A defect pair of substitutional N on the O site and interstitial Cu in m-hafnium dioxide (charge +2, on the O site with 3 Hf at 2.04 to 2.14 Å, atom: Hf with 6 O at 2.04 to 2.22 Å, 1 N at 2.16 Å and 1 Cu at 2.56 Å, 2.2 Å from the defect) was studied in r²SCAN, where its Hf Bader charge q (ground state) equals 2.58 e and its Δq_Bader(Hf) relative to the pristine bulk equals -0.08 e. Within HSE06 on r²SCAN geometries, an O atom (bonded to 1 In, 1 Ga and 1 Zn; 3.21 Å from the defect) at an O vacancy holding two H (charge +2; as one H on metal and a hydroxyl; the missing O was bonded to 2 In and 2 Ga; nearest metals Ga at 1.7 Å, In at 2.3 Å, In at 2.4 Å, Ga at 2.6 Å and In at 3.5 Å) in amorphous In-Ga-Zn oxide (In:Ga:Zn = 3:2:1) (remark: such values missed their lab check; a learned potential made the glass) is found to have a ¹⁷O quadrupolar coupling constant C_Q of 4.52 MHz. Within r²SCAN, O_i in amorphous InGaZnO4 generated with a cooling rate of 270 K/ps (charge -2, as an oxide ion, with O bonded to Ga at 1.85 Å, Ga at 2.00 Å, Ga at 2.07 Å, In at 2.34 Å) (remark: a learned potential made the glass) is found to have a highest harmonic vibrational frequency of the defect atoms (host fixed) of 646 cm^-1 and a Bader effective charge of that O of -1.34 e. Within DD-r²SCAN, a defect pair of substitutional Ga on the Mg site and substitutional Sc on the Mg site in rock-salt magnesia (minimum-energy configuration at every charge state) (remark: not checked against measurements) is found to have a minimum principal component of the elastic dipole tensor for q = 0 (positive = expansive) of 10.9 eV, an intermediate eigenvalue of the elastic dipole tensor in charge state 0 (positive for lattice expansion) of 16.2 eV and a largest principal value of the elastic dipole tensor in charge state 0 (positive for lattice expansion) of 22.1 eV. Within HSE06 (partly with r²SCAN force constants) + T-matrix and Boltzmann transport, interstitial Na in wurtzite zinc(II) oxide (charge state +1, free-carrier scattering neglected, defect concentration 1 × 10²⁰ cm⁻³, directionally averaged) (remark: the same calculation in r2SCAN missed its lab check on dopants that give free carriers; the defect's scattering is probably a little low) is found to have a drop in κ_lat at room temperature of 28 % and an added lattice thermal resistivity Δ(1/κ_L) at room temperature of 7.1 m K/kW. Within BEEF-vdW on rev-vdW-DF2 geometries, an ordered monolayer of the alcohol C12H26O (R-OH → RO* + H*, R = dodecyl, H* on a surface anion) on clean AlN(10-10) surface (2.59 × 10¹⁴ molecules/cm², 2 per cell) (remark: not checked against measurements) is found to have an energy of reaction per attached molecule starting from the unfunctionalised substrate and the gas (negative if downhill) of -3.69 eV. adsorbed AlH3Cl → adsorbed AlH3 + adsorbed Cl on θ-CuAl2(101) with Al/Cu termination was studied in optB88-vdW//rev-vdW-DF2 (remark: the same calculation in rev-vdW-DF2 missed its lab check), where its E_TS − E_IS, with the adsorbed reactant as initial state equals 0.14 eV. (CH3)3CNH2* on hfac-precovered Ir(111) (1.9 hfac/nm²) (1.61 nm² cell, hfac: hexafluoroacetylacetonate) was studied in rev-vdW-DF2 (remark: this method missed its lab check on clean surfaces), where its ΔE_ads (negative for stable adsorption) equals -1.95 eV. The band of the skeletal bend at CH bonded to two C and Zr (mixed with the bend of CH bonded to two C and Zr; skeletal bend at Zr bonded to five C, two N and O; the higher in wavenumber of 2 such; 2 modes per cell) at the reacting site after the step O-SiMe3* + ZrCp(NMe2)3 → O-Zr(C5H5)(NMe2)2* + SiMe3(NMe2) (earlier: SiMe3(NMe2) binds at O-H and loses NMe2 as HNMe2) on α-cristobalite SiO2(101) with 4.9 single silanols per nm² (1.6 nm² cell) was studied in rev-vdW-DF2 (remark: such values missed their lab check in r2SCAN+rVV10; the product may have lower forms), where its mean harmonic wavenumber weighted by IR intensity equals 834 cm^-1. the CHCCHCH(O)CC adsorbate on Rh(100) was studied in rev-vdW-DF2, where its net Bader charge of the adsorbate equals -1.18 e, its Δφ on adsorption at 1.16 nm² per adsorbate equals -0.54 eV and its upper end of the adsorbate's harmonic vibrational spectrum equals 3031 cm^-1. Within transition-state theory on PBEsol with r²SCAN+rVV10's prefactor, a lone Mo adatom on stepped Ag(111) at the B step (triangular microfacet) (remark: the same calculation in r2SCAN+rVV10 missed its lab check on barriers; the adatom is metastable, as it's lower once it enters or rearranges the surface; only a scale, as the barrier is under 3 kT) is found to have a terrace diffusion hop rate per path at 25 °C of 4.6e+11 s⁻¹, a terrace diffusion hop rate per path at 100 °C of 5.5e+11 s⁻¹, a terrace diffusion hop rate per path at 250 °C of 6.7e+11 s⁻¹ and a terrace diffusion hop rate per path at 400 °C of 7.5e+11 s⁻¹. The band of the antisymmetric deformation of CH3 bonded to Si (6 modes per cell) at the reacting site before the step O-SiMe3* + AlMe3 → O-AlMe2* + SiMe4 (earlier: SiMe3(NMe2) binds at O-H and loses NMe2 as HNMe2) on surface-hydroxylated α-Al2O3(0001) with bridge-bonded OH at an areal density of 15.3 nm⁻² (1.4 nm² surface cell) was studied in r²SCAN+rVV10 (remark: such values missed their lab check in r2SCAN+rVV10), where its ω_harm (lowest mode of the band) equals 1448 cm^-1 and its highest harmonic frequency in the band equals 1489 cm^-1. Within r²SCAN, Mn impurity at the bcc-Mo Σ13(431)[-111] STGB (solute coverage of one atom per 1.01 nm²) (remark: only its sign was checked against measurements) is found to have a Rice-Wang strengthening energy per solute atom (positive = strengthening, negative = embrittling), solute in its most stable site on either fracture surface of -0.55 eV and a change in work of separation per unit area (solute at its most stable site on either fracture surface) of -0.09 J/m². Within LC-ωPBE-D3(BJ)/SMD//B3LYP-D4, OH⁻ attack on SiH(SiH3)(OH)-H (a cluster representing silicon) with Si–H cleavage in water (3 additional explicit water molecules, 1 M etchant, associative mechanism) (remark: this method missed its lab check; the change with temperature is unreliable) is found to have a log10 of the pseudo-first-order Eyring rate constant per bond in s⁻¹ at 80 °C and 1 mol/L etchant of 4.2. An O atom (neighbours Zn at 1.91 Å (which has 4 O), In at 2.08 Å (5 O), In at 2.15 Å (5 O); 2.53 Å from the defect) at interstitial H (charge -1; as H on metal; nearest metals In at 1.9 Å, In at 2.2 Å, Ga at 2.8 Å, Zn at 2.9 Å and In at 2.9 Å) in amorphous In-Ga-Zn oxide (In:Ga:Zn = 3:1:1) was studied in r²SCAN (remark: such values missed their lab check; a learned potential made the glass; usually not the lowest form at this charge), where its ¹⁷O quadrupolar coupling constant C_Q equals 4.58 MHz and its quadrupolar asymmetry equals 0.42. Within CCSD(T)//ωB97X-D3(BJ), the gas-phase dissociative ionization e⁻ + AlMe2(CH2tBu) → AlMe2⁺ + CH2tBu + 2 e⁻ (remark: not checked against measurements) is found to have an E_th (thermochemical, 0 K) of 9.58 eV. Within HSE06 on r²SCAN geometries, an In atom (bonded to 5 O; 3.61 Å from the defect) at an O vacancy holding one H (charge -1; as H on metal; the missing O was bonded to 1 In and 2 Ga; nearest metals Ga at 1.7 Å, In at 1.8 Å, Ga at 2.2 Å, Ga at 3.2 Å and Ga at 3.3 Å) in amorphous In-Ga-O with In:Ga = 1:5 (remark: such values missed their lab check, which had only other elements; a learned potential made the glass; metals trap two of the electrons, and in HSE06 such forms are almost never as stable as charge +1) is found to have an indium-115 quadrupolar coupling C_Q of 122 MHz. A defect pair of substitutional La on the Zr site and interstitial H in zircon (ZrSiO4) (charge +1, spin 1/2, about C1 symmetry, nucleus: Si with 4 O at 1.61 to 1.67 Å, 2.99 Å from the atom with the most spin) was studied in DD-PBE0 on HSE06 geometries (remark: this charge is never the stable one; the isotropic part lacks core polarization), where its ²⁹Si isotropic hf coupling (A_xx + A_yy + A_zz)/3 equals 14.6 MHz and its b(²⁹Si) (A∥ = a + 2b) equals -0.61 MHz. Within r²SCAN, an extra Li atom in amorphous WSi2 (relaxed from the largest voids, mean over sites) (remark: not checked against measurements; a learned potential made the glass) is found to have a solution energy referenced to bulk Li of -0.45 eV. Within PBEsol ΔSCF on r²SCAN+rVV10 geometries, an N atom (bonded to 2 C and Zr, and to Ga of the surface) of intact adsorbed ZrCp(NMe2)3 on bare GaAs(110) (coverage 0.74 per nm²) (remark: not checked against measurements) is found to have a ΔE_B(N 1s) referenced to the mean of 3 N atoms bonded to 2 C and Zr in gas-phase CpZr(NMe2)3 of 0.40 eV. Within DD-r²SCAN, Mg on In's site next to a vacancy of O in bixbyite In2O3 (space group Ia-3) (on the In site with 6 O neighbours at a mean 2.19 Å, net spin 1 μB at charge +2 and 0 μB at charge +1, in a metastable form at charge +1) (remark: the host also self-traps holes; such values missed their lab check) is found to have a vertical excitation energy from the VBM to the defect level, initial charge state +2 of 2.17 eV. ZrO2:(Sc,H) in the polar Pca2₁ phase, 3.12% cation-site Sc and 1.56% anion-site H (zero external stress, random alloy modelled by one Zr31ScO63H SQS) was studied in r²SCAN+rVV10, where its effective number of nearest neighbors of H equals 3.0 and its average bond length l_av of H equals 2.193 angstrom. Within RPBE at r²SCAN's lattice, a defect pair of substitutional In on the Zn site and substitutional Li on the Zn site in zinc-blende ZnSe (charge 0, Cs symmetry, local vibrational mode: the 3rd highest of 3, mainly a stretch of Se-Li) is found to have a harmonic vibrational frequency (64-site supercell, single k-point) of 383 cm^-1. Within ωB97X-D3(BJ), the gas-phase ligand-exchange reaction TaH3Br2 + BH3 → TaH4Br + BH2Br is found to have a length of the reacting Ta–Br bond in the first reactant of 2.40 angstrom, a MBO(Ta–Br) for the reacting bond in the first reactant of 1.21, a q(Ta) (Hirshfeld, reactant 1) of 0.46 e, a B–H bond length (reacting bond, second reactant) of 1.20 angstrom, a Mayer bond index for the B-H bond that reacts in the second reactant of 0.98 and a Hirshfeld partial charge on the B atom of the second reactant of 0.18 e. Cr on La's site in hexagonal La2O3 (space group P-3m1) (charge -1, spin 2, about C1 symmetry, nucleus: O with 1 Cr at 2.11 Å and 5 La at 2.67 to 2.97 Å, 2.11 Å from the atom with the most spin) was studied in HSE, where its smallest-magnitude principal value of the ¹⁷O hyperfine tensor equals 0.23 MHz, its ¹⁷O HFC principal value A_ii (second largest in magnitude) equals -1.02 MHz, its ¹⁷O A-tensor eigenvalue of largest magnitude equals 3.64 MHz and its core spin-polarisation contribution to A_iso(¹⁷O) equals -0.13 MHz. Within ωB97M-V/SMD//B3LYP-D4, the first transition state of Ge-Si bond scission in Ge(SiH3)3-SiH3 (cluster model of SiGe) by acid hydrolysis with H3O⁺ in water (3 further explicit waters, etchant at 1 mol/L, dissociative path; at this point: Ge-Si breaks and 2 H transfers) is found to have a Wiberg bond index of the Ge–Si bond to the leaving group of 0.48, a charge of the central Ge in Knizia's intrinsic atomic orbital scheme of -0.11 e and an IAO charge on the leaving Si of 0.58 e. the protolysis MoOF4 + CH3CH(CH3)OH → MoO(CH3CH(CH3)O)F3 + HF (gas phase) was studied in ωB97X-D3(BJ), where its activation entropy ΔS‡ at 298 K and 1 bar for the singlet pathway from isolated reactants equals -175.4 J/(mol K) and its ΔE_ZPE (singlet TS minus separated reactants) equals -4.7 kJ/mol. Within HSE, Be on Si's site next to Ge on Si's site in 4H-SiC (space group P63mc) (4H polytype, charge -1, spin 1/2, on the hexagonal site of Si and the hexagonal site of Si, about C1 symmetry, nucleus: Si with 4 C at 1.86 to 1.90 Å, 1.86 Å from the atom with the most spin) (remark: the isotropic part lacks core polarization) is found to have a weakest principal silicon-29 hyperfine coupling of 25.7 MHz, a ²⁹Si hyperfine parameter A_2 (principal values ordered by magnitude) of 28.9 MHz and a ²⁹Si A-tensor eigenvalue of greatest magnitude of 30.7 MHz. Within PBE0-D3(BJ)//ωB97X-D3(BJ), the protonolysis reaction AlH(CH3O)(CH3)(g) + CH3OH(g) → AlH(CH3O)2(g) + CH4(g) (remark: the same calculation in ωB97M-V missed its lab check on activation energies) is found to have a H(TS) − H(separated reactants) at 298 K on the singlet (S = 0) surface of -21.1 kJ/mol. Interstitial Si in ordered Ga0.5Al0.5Sb (space group P-4m2, No. 115) (chemically ordered alloy, elemental reservoirs (Δμ_i = 0 for all species)) was studied in HSE (remark: a lower state may be missing; not checked against measurements), where its defect formation energy with E_F halfway between the VBM and CBM equals 3.24 eV, its preferred defect charge q with the electron chemical potential at mid-gap equals 2 e, its energy of formation for net charge +2 with the electron chemical potential at the VBM equals 2.15 eV, its energy of formation for net charge 0 with the electron chemical potential at the VBM equals 3.40 eV and its energy of formation for net charge -1 with the electron chemical potential at the VBM equals 4.43 eV. A C atom (bonded to 4 Si at 1.83 to 1.91 Å; 2.2 Å from the defect's centre; 2.2 Å into the 4H-SiC from the interface) at interstitial H (charge -1; 3.7 Å into the 4H-SiC from the interface) in a stack of nitrided SiO2 on 4H-SiC(11-20) was studied in HSE06 ΔSCF (remark: atoms' shifts narrowly missed their lab check; one small model of the interface), where its C 1s core-level shift relative to the same atom in the defect-free structure equals -0.70 eV. a polar o-phase (Pca21) ZrO2 (011) film with 6 layers of metal ions and vacuum on both sides (polar axis [001], coverage of 3 H2O per 38 Å² on each face, with 1 H⁺ per 38 Å² shifted from the positive face to the negative face) was studied in PBEsol on r²SCAN+rVV10 geometries (remark: not checked against measurements), where its specific surface energy (mean of both faces, relative to the crystal and free H2O at 0 K) equals -0.24 J/m² and its energy above the monoclinic bulk (space group P21/c), with H2O referenced to the free molecule at 0 K equals -42.6 meV per cation.